r²SCAN predicts that ThZr2Sn [Cmcm] has a mean atomic volume of 26.8 Å^3/atom. r2SCAN+rVV10 gives Fr2TeSe8 [P-1] a mean atomic volume of 34.9 Å^3/atom. r²SCAN gives intermetallic SrLaPt10 [Pmmm] a mean atomic volume of 18.7 Å^3/atom. r²SCAN predicts that Ti3WAl [C2/m] has a mean atomic volume of 16.4 Å^3/atom. r²SCAN gives the calcium cerium zirconium nitride Ca3Ce2ZrN6 [C2/m] a mean atomic volume of 14.8 Å^3/atom. r²SCAN predicts that ScAg2Sn [P4/mmm] has a mean atomic volume of 19.9 Å^3/atom. r²SCAN predicts that KInGeO4 [P21/m] has a mean atomic volume of 15.6 Å^3/atom. r²SCAN gives the lithium neptunium sulfide Li8NpS6 [R-3] a mean atomic volume of 17.3 Å^3/atom.